First-principles data

Calculations on the (11-20) surface plane of hexagonal HfZrN2 [#187] (4.7 Å thick film) with optB88-vdW (remark: doubtful: it includes the strain energy of another functional's geometry) yield a surface energy σ of 2.8 J m-2.
With HISS, we obtain for the (001) surface plane of tetragonal VCu2 [#139] (11.3 Å thick film) (remark: doubtful: it includes the strain energy of another functional's geometry) a surface energy σ of 1.6 J m-2.
Calculations on the point defect Hf_V in m-lanthanum orthovanadate (sublattice concentration 1/4) with GAM yield a net spin magnetisation per cell of 0.999 Bohr magnetons and a maximum spin magnetic moment on a single atom of 0.504 Bohr magnetons.
Calculations on the (110) surface plane of tetragonal WCr8 [#139] (6.1 Å thick film) with DFT (PBEsol) yield a surface energy σ of 3.7 J m-2.